First-principles data

Calculations on Pd6AuZn2 intermetallic (P4_2/mnm) with r2SCAN meta-GGA yield a ρλ product along the least favorable axis of 24.1 ×10⁻¹⁶ Ω m².

With r2SCAN meta-GGA, we obtain for LaCo6Si4 (lanthanum cobalt silicide) (P-6m2) a ρλ product along the least favorable axis of 32.3 ×10⁻¹⁶ Ω m².

With r2SCAN+rVV10, we obtain for CaCoSi (calcium cobalt silicide) (P4/nmm) a ρλ product along the least favorable axis of 17.8 ×10⁻¹⁶ Ω m².

With r2SCAN meta-GGA, we obtain for Au5AlSn intermetallic (C2/c) a ρλ product along the least favorable axis of 17.6 ×10⁻¹⁶ Ω m².

Calculations on BaP15 (barium phosphide) (P-1) with r2SCAN+rVV10 yield a ρλ product along the least favorable axis of 116 ×10⁻¹⁶ Ω m².

With r2SCAN meta-GGA, we obtain for La2RuGe2 (lanthanum ruthenium germanide) (C2/m) a ρλ product along the least favorable axis of 39.4 ×10⁻¹⁶ Ω m² and a transport spin polarisation of 34 %.

Calculations on Ti5Sb8 (I4122) with r2SCAN meta-GGA yield a ρλ product along the least favorable axis of 114 ×10⁻¹⁶ Ω m².

Calculations on PuCoSn intermetallic (P-62m) with r2SCAN meta-GGA yield a ρλ product along the least favorable axis of 35.3 ×10⁻¹⁶ Ω m² and a transport spin polarisation of -55 %.

With r2SCAN meta-GGA, we obtain for SrAu4Sn6 intermetallic (I-42m) a ρλ product along the least favorable axis of 61.4 ×10⁻¹⁶ Ω m².

With r2SCAN meta-GGA, we obtain for Mg6IrAg2 intermetallic (P-3m1) a ρλ product along the least favorable axis of 12.8 ×10⁻¹⁶ Ω m².

With r2SCAN meta-GGA, we obtain for Ca8Ir2Pt (Cm) a ρλ product along the least favorable axis of 36.2 ×10⁻¹⁶ Ω m².

With r2SCAN meta-GGA, we obtain for La2NiCu3Sn4 intermetallic (P-4m2) a ρλ product along the least favorable axis of 27.4 ×10⁻¹⁶ Ω m².

Calculations on ordered Ba0.75Sr0.25Zn (P4/mmm) with r2SCAN meta-GGA yield a ρλ product along the least favorable axis of 20.5 ×10⁻¹⁶ Ω m².

Calculations on BaNiIn intermetallic (C2/m) with r2SCAN meta-GGA yield a ρλ product along the least favorable axis of 56.9 ×10⁻¹⁶ Ω m².

With r2SCAN+U, we obtain for Mn2FeO5 (manganese iron oxide) (Cmcm) a ρλ product along the least favorable axis of 737 ×10⁻¹⁶ Ω m² and a transport spin polarisation of 100 %.

With r2SCAN meta-GGA, we obtain for Ca2Ag2Al3 intermetallic (C2/m) a ρλ product along the least favorable axis of 19.3 ×10⁻¹⁶ Ω m².